BaPbZr2O6 (Pmm2); MACE-MPA-0 (machine-learned potential); lowest q = 0 optical phonon frequency ν_opt (minus sign if imaginary) 40.95 cm^-1
MgZnSe2 (R3m); PET-OMAD-S (machine-learned potential); lowest q = 0 optical phonon frequency ν_opt (minus sign if imaginary) 49.06 cm^-1
PtPdGeSi (Pm); PET-OMat-S (machine-learned potential); lowest q = 0 optical phonon frequency ν_opt (minus sign if imaginary) 47.00 cm^-1
YSc2InN4 (P2/m), +1% uniaxial deformation along [001]; DFT (PBE); lowest q = 0 optical phonon frequency ν_opt (minus sign if imaginary) 108.8 cm^-1
B4 MgS, biaxially strained by -1.6% in the (0001) plane; DFT (PBEsol); lowest q = 0 optical phonon frequency ν_opt (minus sign if imaginary) 79.22 cm^-1; average ε_∞ 4.118; polarization-averaged long-wavelength refractive index 2.029; Δn (n_e − n_o) 0.027 [observed: unstrained MgS (halite structure, Fm-3m): refractive index 2.27 (at 589 nm); unstrained MgS (rock-salt, Fm-3m): electronic permittivity 5.11]
greenockite (CdS); DFT (r2SCAN); lowest q = 0 optical phonon frequency ν_opt (minus sign if imaginary) 42.03 cm^-1
TiMoS4 (P-6m2); GFN1-xTB (tight binding) (remark: doubtful: it relaxed to a cell whose proportions differ from the given one's by over 8%); lowest q = 0 optical phonon frequency ν_opt (minus sign if imaginary) 18.33 cm^-1
VTaO4 (P-4m2); PET-OMat-S (machine-learned potential); lowest q = 0 optical phonon frequency ν_opt (minus sign if imaginary) -54.34 cm^-1
HfZr2O6 (C2); revPBE; lowest q = 0 optical phonon frequency ν_opt (minus sign if imaginary) 19.06 cm^-1
InGaSSe (R3m), -3% uniaxial strain along [11-20]; PBE+D3(BJ); lowest q = 0 optical phonon frequency ν_opt (minus sign if imaginary) 47.42 cm^-1
Li2TaPO6 (R-3); DFT (PBE); lowest q = 0 optical phonon frequency ν_opt (minus sign if imaginary) 110.2 cm^-1
RbLaS2 (R-3m), +2% biaxial (0001) strain at constant perpendicular cell length; DFT (PBE); lowest q = 0 optical phonon frequency ν_opt (minus sign if imaginary) 58.21 cm^-1
LiAlS2 (R-3m); optB88-vdW; lowest q = 0 optical phonon frequency ν_opt (minus sign if imaginary) 182.5 cm^-1
hcp Cd (P63/mmc), -4.5% biaxial strain in the (10-10) plane, other dimensions held; CHGNet 0.3.0 (machine-learned potential); lowest q = 0 optical phonon frequency ν_opt (minus sign if imaginary) 16.70 cm^-1
CdZn2SSe2 (P3m1); DFT (PBEsol); lowest q = 0 optical phonon frequency ν_opt (minus sign if imaginary) 41.36 cm^-1
ZrSi7C8 (P3m1); DFT (r2SCAN); lowest q = 0 optical phonon frequency ν_opt (minus sign if imaginary) -32.06 cm^-1
HfZrS2Se2, 2D form, +2% in-plane biaxial strain; DFT (PBE); lowest q = 0 optical phonon frequency ν_opt (minus sign if imaginary) 47.43 cm^-1
brucite-type H2CdO2, -0.5% uniaxial deformation along [0001]; r²SCAN+D3(BJ)-ATM; lowest q = 0 optical phonon frequency ν_opt (minus sign if imaginary) 246.3 cm^-1; average ε_∞ 3.243; polarization-averaged long-wavelength refractive index 1.801; Δn (n_e − n_o) -0.156 [observed: unstrained H2CdO2 (P-3m1): refractive index 1.802 (at 589 nm, in the basal plane)]
InSnTe2 (P4/mmm), biaxially strained by -0.5% in the (001) plane; MACE-MPA-0 (machine-learned potential); lowest q = 0 optical phonon frequency ν_opt (minus sign if imaginary) 29.39 cm^-1
fluorite-type PtGa2 (Fm-3m); PET-OMat-S (machine-learned potential); lowest q = 0 optical phonon frequency ν_opt (minus sign if imaginary) 148.8 cm^-1
Ba2ZnGeO5 (Pmm2); MACE-MPA-0 (machine-learned potential); lowest q = 0 optical phonon frequency ν_opt (minus sign if imaginary) -225.7 cm^-1
InGaN2 (P3m1), +1.5% uniaxial strain along [1-100], other dimensions held; PET-MAD-S 1.6 (machine-learned potential); lowest q = 0 optical phonon frequency ν_opt (minus sign if imaginary) 112.1 cm^-1
C15 ZrFe2 (Fd-3m); EAM (force field); lowest q = 0 optical phonon frequency ν_opt (minus sign if imaginary) 178.8 cm^-1
Cd4ZnSe2Te3 (Imm2); Stillinger-Weber (force field); lowest q = 0 optical phonon frequency ν_opt (minus sign if imaginary) 42.13 cm^-1
SrVP2 (Cmce); PET-OMat-S (machine-learned potential); lowest q = 0 optical phonon frequency ν_opt (minus sign if imaginary) -35.18 cm^-1
cubic diamond (C), biaxially strained by -1% in the (001) plane; DFT (r2SCAN); lowest q = 0 optical phonon frequency ν_opt (minus sign if imaginary) 1341 cm^-1; average ε_∞ 5.750; polarization-averaged long-wavelength refractive index 2.398; Δn (n_e − n_o) 0.029 [observed: unstrained C (diamond, Fd-3m): electronic permittivity 5.7, refractive index 2.42 (average index); unstrained C (graphite, P63/mmc): size of the birefringence 0.5 (single crystal)]
ZrNb3C2N2 (Pm); MACE-MPA-0 (machine-learned potential); lowest q = 0 optical phonon frequency ν_opt (minus sign if imaginary) 119.3 cm^-1
Sr2PdO3 (Immm), biaxially strained by -1.5% in the (100) plane; MACE-MPA-0 (machine-learned potential); lowest q = 0 optical phonon frequency ν_opt (minus sign if imaginary) -103.8 cm^-1
NbCoB (P-62m); PET-OMat-S (machine-learned potential); lowest q = 0 optical phonon frequency ν_opt (minus sign if imaginary) 168.3 cm^-1
Zr6AlSiC4 (P-6m2); PET-MAD-S 1.6 (machine-learned potential); lowest q = 0 optical phonon frequency ν_opt (minus sign if imaginary) 56.92 cm^-1
Ta2MoOs (Fm-3m), +3% biaxial strain in the (001) plane, other dimensions held; SevenNet-l3i5 (machine-learned potential); lowest q = 0 optical phonon frequency ν_opt (minus sign if imaginary) 69.42 cm^-1
hcp Sn (P63/mmc); MACE-MPA-0 (machine-learned potential); lowest q = 0 optical phonon frequency ν_opt (minus sign if imaginary) 19.19 cm^-1